Calculated properties

Al2BSb3 (I-4m2, no. 119) by DFT (PBEsol) -> average volume per atom 25 Å³/atom
Sc6Al2O (Fm-3m, no. 225) by r2SCAN meta-GGA -> average volume per atom 19 Å³/atom
In7N2P5 (R3m, no. 160) by SevenNet-l3i5 (machine-learned potential) -> C44 27.97 GPa, Hill-averaged Poisson ratio 0.290, theoretical Vickers hardness (Hv, empirical model) 4.546 GPa, longitudinal wave speed cL in a polycrystal 4.473 km/s, S-wave velocity of the polycrystalline material 2.432 km/s, Debye temperature ΘD from the average sound velocity 284.1 K
PbCdSn2Te4 (P2/m, no. 10), -2.4% uniaxial strain parallel to [001] by r2SCAN meta-GGA (remark: without LO-TO splitting) -> top zone-centre optical mode 118 1/cm
Mg2Hf5Zr3Zn2 (Imm2) by PET-OMat-S (machine-learned potential) -> average volume per atom 22 Å³/atom
WPtRu (P4/nmm, no. 129) by DFT (PBEsol) -> phonon contribution to the c-axis resistivity at 300 K 38.51 μΩ-cm, EPC constant λ 0.288, mean free path of electrons at 300 K 9.040 nm
CdZrZn2 (P4/mmm, no. 123) by DFT-LDA (remark: doubtful: it includes the strain energy of another functional's geometry) -> formation energy per atom -0.1 eV atom⁻¹
Ag2InGaO4 (Pmma, no. 51) by DFT (PBEsol) -> formation energy per atom -1.2 eV atom⁻¹
CuGaC4N4 (P-43m) by r2SCAN meta-GGA -> average volume per atom 20 Å³/atom
Hg3Zn4Te7 (I-4m2) by r²SCANh+SOC -> calculated VBM–CBM gap 0.8 eV
LaNiO4 (P-1, no. 2), +2% uniaxial strain parallel to [001] by PET-OMat-S (machine-learned potential) -> E_strained − E_unstrained 1.413 meV/atom, applied uniaxial stress (σ > 0 for tension) 1.753 GPa
PdGaSn (F-43m, no. 216), using the PdAlSn cell parameters by MS-B86bl -> density of states within about 0.2 eV of the Fermi energy 0.321 states/eV per atom, average band velocity magnitude at EF 10.73 10⁵ m/s
Si2SeO3 (C2) by DFT (PBEsol) -> me* 0.43 m_e
Sc3Pd2Cu (P4/mmm, no. 123) by r2SCAN meta-GGA -> phonon resistivity ρph perpendicular to c at T = 300 K 13.78 μΩ-cm, phonon contribution to the c-axis resistivity at 300 K 21.23 μΩ-cm, EPC constant λ 0.412, mean free path of electrons at 300 K 6.524 nm
BaHfP2 (R-3m) by PET-OMat-S (machine-learned potential) (remark: without LO-TO splitting) -> top zone-centre optical mode 313 1/cm
Fe7CoN2 (I4/mmm, no. 139) by r2SCAN meta-GGA -> lowest q = 0 optical phonon frequency ν_opt (minus sign if imaginary) 105.7 1/cm